With optPBE-vdW, we obtain for substitutional iridium on the zinc site (site 5 of 8) in ZnS (zinc sulphide) in P3m1 (1/24 substitution) a net spin magnetic moment per cell of 2.999 μ_B.